First-principles data

According to DFT-r2SCAN, an O atom (bonded to 2 In and 2 Zn; 3.17 Å from the defect) at an O vacancy holding one H (charge +1; as H on metal; the missing O was bonded to 2 In and 2 Zn; nearest metals Zn at 2.2 Å, In at 2.2 Å, Zn at 2.6 Å, Zn at 2.6 Å and In at 2.7 Å) in amorphous In-Ga-Zn oxide (In:Ga:Zn = 5:1:6) (remark: not checked against measurements; a learned potential made the glass; without the cell's charged background, about 0.2 eV higher per unit of positive charge; with the core hole its sign may differ) has an O 1s BE shift (initial state only) vs. mean O BE of the defect-free film of 0.34 eV and an initial-state O 1s core-level binding energy shift relative to the same atom in the defect-free structure of 0.13 eV.
According to DFT-r2SCAN, an O atom (bonded to 2 In, 1 Ga and 1 Zn; to 1 In, 1 Ga and 1 Zn without the defect; 3.97 Å from the defect) at an O vacancy (charge 0; the missing O was bonded to 2 In and 2 Zn; nearest metals In at 2.1 Å, In at 2.1 Å, Zn at 2.5 Å, Zn at 2.6 Å and Ga at 3.7 Å) in low-density amorphous structure of InGaZnO4 at 5.24 grams per cubic centimetre (remark: not checked against measurements; a learned potential made the glass; includes a lasting rearrangement of the glass; with the core hole its sign may differ) has an O 1s BE shift (initial state only) vs. mean O BE of the defect-free film of 0.40 eV and an initial-state O 1s core-level binding energy shift relative to the same atom in the defect-free structure of 0.23 eV.
According to DFT-r2SCAN, an O atom (bonded to 2 In and 1 Ga; 2.76 Å from the defect) at an O vacancy holding two H (charge 0; as two H on metals; the missing O was bonded to 3 In and 1 Ga; nearest metals Ga at 1.8 Å, In at 2.3 Å, In at 2.7 Å, In at 2.7 Å and In at 3.4 Å) in amorphous In-Ga-Zn oxide (In:Ga:Zn = 3:1:1) (remark: not checked against measurements; a learned potential made the glass; with the core hole its sign may differ) has an O 1s BE shift (initial state only) vs. mean O BE of the defect-free film of -0.35 eV and an initial-state O 1s core-level binding energy shift relative to the same atom in the defect-free structure of -0.27 eV.
According to DFT-r2SCAN, an O atom (bonded to 4 In; to 3 In without the defect; 2.69 Å from the defect) at interstitial H (charge -1; as H on metal; nearest metals In at 1.8 Å, In at 2.1 Å, In at 3.1 Å, In at 3.5 Å and In at 3.7 Å) in amorphous In-Ga mixed oxide with a molar In-to-Ga ratio of 3:1 (remark: not checked against measurements; a learned potential made the glass; usually not the lowest form at this charge; without the cell's charged background, about 0.2 eV higher per unit of positive charge; with the core hole its sign may differ) has an O 1s BE shift (initial state only) vs. mean O BE of the defect-free film of -0.49 eV and an initial-state O 1s core-level binding energy shift relative to the same atom in the defect-free structure of -0.07 eV.
According to DFT-r2SCAN, an O atom (bonded to 3 Zn; 3.28 Å from the defect) at an O vacancy holding two H (charge 0; as two H on metals; the missing O was bonded to 1 In, 1 Ga and 2 Zn; nearest metals Ga at 1.9 Å, Zn at 2.1 Å, Zn at 2.1 Å, In at 2.4 Å and Zn at 3.3 Å) in amorphous In-Ga-Zn-O (In:Ga:Zn = 2:1:3) (remark: not checked against measurements; a learned potential made the glass; with the core hole its sign may differ) has an O 1s BE shift (initial state only) vs. mean O BE of the defect-free film of -0.16 eV and an initial-state O 1s core-level binding energy shift relative to the same atom in the defect-free structure of -0.01 eV.
According to DFT-r2SCAN, an O atom (bonded to 4 Zn; 2.95 Å from the defect) at interstitial H (charge +1; as a hydroxyl; nearest metals Ga at 2.5 Å, Zn at 2.5 Å, Zn at 2.6 Å, Zn at 2.7 Å and In at 2.8 Å) in amorphous In-Ga-Zn-O (In:Ga:Zn = 1:1:4) (remark: not checked against measurements; a learned potential made the glass; without the cell's charged background, about 0.2 eV higher per unit of positive charge; with the core hole its sign may differ) has an O 1s BE shift (initial state only) vs. mean O BE of the defect-free film of 0.04 eV and an initial-state O 1s core-level binding energy shift relative to the same atom in the defect-free structure of -0.03 eV.
According to DFT-r2SCAN, an O atom (bonded to 2 Ga and 1 Zn; 2.35 Å from the defect) at interstitial H (charge +1; as a hydroxyl; nearest metals Ga at 2.4 Å, Zn at 2.5 Å, Zn at 2.8 Å, Zn at 2.9 Å and Zn at 2.9 Å) in amorphous In-Ga-Zn-O (In:Ga:Zn = 1:3:2) (remark: not checked against measurements; a learned potential made the glass; without the cell's charged background, about 0.2 eV higher per unit of positive charge; with the core hole its sign may differ) has an O 1s BE shift (initial state only) vs. mean O BE of the defect-free film of -0.14 eV and an initial-state O 1s core-level binding energy shift relative to the same atom in the defect-free structure of 0.09 eV.
According to DFT-r2SCAN, an O atom (bonded to 3 Ga; 2.94 Å from the defect) at an O vacancy holding one H (charge +1; as H on metal; the missing O was bonded to 2 In and 1 Ga; nearest metals Ga at 1.8 Å, In at 2.2 Å, In at 2.4 Å, Ga at 3.4 Å and Zn at 3.5 Å) in amorphous In-Ga-Zn oxide (In:Ga:Zn = 3:1:2) (remark: not checked against measurements; a learned potential made the glass; without the cell's charged background, about 0.2 eV higher per unit of positive charge; with the core hole its sign may differ) has an O 1s BE shift (initial state only) vs. mean O BE of the defect-free film of 0.90 eV and an initial-state O 1s core-level binding energy shift relative to the same atom in the defect-free structure of 0.09 eV.
At the DFT-r2SCAN level, an O atom (bonded to 2 In and 2 Zn; 2.95 Å from the defect) at interstitial H (charge -1; as a hydroxyl; nearest metals Zn at 2.2 Å, In at 2.4 Å, Zn at 2.5 Å, In at 2.6 Å and Zn at 2.6 Å) in amorphous In-Zn oxide (In:Zn = 1:3) (remark: not checked against measurements; a learned potential made the glass; it may ionize in a larger cell; metals trap two of the electrons, and in HSE06 such forms are almost never as stable as charge +1; includes a lasting rearrangement of the glass; without the cell's charged background, about 0.2 eV higher per unit of positive charge; with the core hole its sign may differ) shows an O 1s BE shift (initial state only) vs. mean O BE of the defect-free film of 0.02 eV and an initial-state O 1s core-level binding energy shift relative to the same atom in the defect-free structure of 0.31 eV.
According to DFT-r2SCAN, an O atom (bonded to 3 In and 1 Ga; 3.92 Å from the defect) at an O vacancy (charge +2; the missing O was bonded to 3 In and 1 Ga; nearest metals In at 2.1 Å, Ga at 2.1 Å, In at 2.4 Å, In at 2.7 Å and Ga at 3.1 Å) in amorphous In-Ga mixed oxide with a molar In-to-Ga ratio of 2:1 (remark: not checked against measurements; a learned potential made the glass; without the cell's charged background, about 0.2 eV higher per unit of positive charge; with the core hole its sign may differ) has an O 1s BE shift (initial state only) vs. mean O BE of the defect-free film of -0.05 eV and an initial-state O 1s core-level binding energy shift relative to the same atom in the defect-free structure of 0.07 eV.
According to DFT-r2SCAN, an O atom (bonded to 3 In and 1 Ga; 2.96 Å from the defect) at interstitial H (charge -1; as H on metal; nearest metals Ga at 1.6 Å, Ga at 2.4 Å, Zn at 2.5 Å, Zn at 3.0 Å and In at 3.5 Å) in amorphous In-Ga-Zn-O (In:Ga:Zn = 2:2:1) (remark: not checked against measurements; a learned potential made the glass; usually not the lowest form at this charge; includes a lasting rearrangement of the glass; without the cell's charged background, about 0.2 eV higher per unit of positive charge; with the core hole its sign may differ) has an O 1s BE shift (initial state only) vs. mean O BE of the defect-free film of 0.82 eV and an initial-state O 1s core-level binding energy shift relative to the same atom in the defect-free structure of 0.04 eV.
At the DFT-r2SCAN level, an O atom (of a hydroxyl; neighbours In at 2.18 Å (which has 6 O), In at 2.35 Å (6 O), In at 2.36 Å (6 O); H at 0.974 Å; 0.97 Å from the defect) at interstitial H (charge +1; as a hydroxyl; nearest metals In at 2.7 Å, In at 2.8 Å, In at 2.9 Å, In at 2.9 Å and In at 3.0 Å) in amorphous In-Ga-Zn-O (In:Ga:Zn = 2:3:1) (remark: not checked against measurements; a learned potential made the glass; without the cell's charged background, about 0.2 eV higher per unit of positive charge; with the core hole its sign may differ) shows an O 1s BE shift (initial state only) vs. mean O BE of the defect-free film of 0.96 eV and an initial-state O 1s core-level binding energy shift relative to the same atom in the defect-free structure of 1.70 eV.
According to DFT-r2SCAN, an O atom (bonded to 2 Ga and 1 Zn; 2.76 Å from the defect) at interstitial H (charge -1; as H on metal; nearest metals Zn at 1.7 Å, Zn at 1.7 Å, Ga at 2.5 Å, Zn at 3.0 Å and Ga at 3.2 Å) in amorphous In-Ga-Zn-O (In:Ga:Zn = 1:1:2) (remark: not checked against measurements; a learned potential made the glass; usually not the lowest form at this charge; without the cell's charged background, about 0.2 eV higher per unit of positive charge; with the core hole its sign may differ) has an O 1s BE shift (initial state only) vs. mean O BE of the defect-free film of -0.20 eV and an initial-state O 1s core-level binding energy shift relative to the same atom in the defect-free structure of -0.13 eV.
At the DFT-r2SCAN level, an O atom (bonded to 1 In and 3 Zn; 2.78 Å from the defect) at interstitial H (charge -1; as H on metal; nearest metals Zn at 1.7 Å, Zn at 1.7 Å, In at 2.7 Å, In at 3.2 Å and Zn at 3.4 Å) in amorphous In-Ga-Zn oxide (In:Ga:Zn = 2:1:2) (remark: not checked against measurements; a learned potential made the glass; usually not the lowest form at this charge; without the cell's charged background, about 0.2 eV higher per unit of positive charge; with the core hole its sign may differ) shows an O 1s BE shift (initial state only) vs. mean O BE of the defect-free film of 0.28 eV and an initial-state O 1s core-level binding energy shift relative to the same atom in the defect-free structure of -0.20 eV.
At the DFT-r2SCAN level, an O atom (bonded to 2 In and 1 Ga; 3.29 Å from the defect) at interstitial H (charge -1; as a hydroxyl; nearest metals In at 2.6 Å, In at 2.7 Å, Ga at 2.9 Å, Ga at 3.0 Å and Ga at 3.2 Å) in amorphous In-Ga mixed oxide with a molar In-to-Ga ratio of 1:2 (remark: not checked against measurements; a learned potential made the glass; metals trap two of the electrons, and in HSE06 such forms are almost never as stable as charge +1; includes a lasting rearrangement of the glass; without the cell's charged background, about 0.2 eV higher per unit of positive charge; with the core hole its sign may differ) shows an O 1s BE shift (initial state only) vs. mean O BE of the defect-free film of 0.00 eV and an initial-state O 1s core-level binding energy shift relative to the same atom in the defect-free structure of -0.12 eV.
According to DFT-r2SCAN, an O atom (bonded to 2 In and 2 Zn; 3.56 Å from the defect) at interstitial H (charge +1; as a hydroxyl; nearest metals In at 2.6 Å, In at 2.6 Å, In at 2.7 Å, In at 3.2 Å and In at 3.5 Å) in amorphous In-Ga-Zn-O (In:Ga:Zn = 4:1:1) (remark: not checked against measurements; a learned potential made the glass; the structure isn't a minimum in HSE06; without the cell's charged background, about 0.2 eV higher per unit of positive charge; with the core hole its sign may differ) has an O 1s BE shift (initial state only) vs. mean O BE of the defect-free film of 0.10 eV and an initial-state O 1s core-level binding energy shift relative to the same atom in the defect-free structure of -0.06 eV.
According to DFT-r2SCAN, an O atom (bonded to 2 In and 2 Zn; 2.84 Å from the defect) at an O vacancy holding one H (charge +1; as H on metal; the missing O was bonded to 1 In and 2 Zn; nearest metals Zn at 1.9 Å, In at 2.1 Å, Zn at 2.4 Å, Zn at 3.0 Å and Zn at 3.0 Å) in amorphous In-Ga-Zn-O (In:Ga:Zn = 1:3:6) (remark: not checked against measurements; a learned potential made the glass; without the cell's charged background, about 0.2 eV higher per unit of positive charge; with the core hole its sign may differ) has an O 1s BE shift (initial state only) vs. mean O BE of the defect-free film of 0.04 eV and an initial-state O 1s core-level binding energy shift relative to the same atom in the defect-free structure of 0.16 eV.
At the DFT-r2SCAN level, an O atom (bonded to 2 Ga and 1 Zn; to 3 Ga and 1 Zn without the defect; 3.98 Å from the defect) at interstitial H (charge -1; as a hydroxyl; nearest metals Zn at 2.4 Å, Ga at 2.5 Å, Zn at 2.6 Å, Ga at 2.7 Å and Zn at 2.7 Å) in amorphous In-Ga-Zn-O (In:Ga:Zn = 1:2:1) (remark: not checked against measurements; a learned potential made the glass; it may ionize in a larger cell; metals trap two of the electrons, and in HSE06 such forms are almost never as stable as charge +1; without the cell's charged background, about 0.2 eV higher per unit of positive charge; with the core hole its sign may differ) shows an O 1s BE shift (initial state only) vs. mean O BE of the defect-free film of 0.10 eV and an initial-state O 1s core-level binding energy shift relative to the same atom in the defect-free structure of -0.47 eV.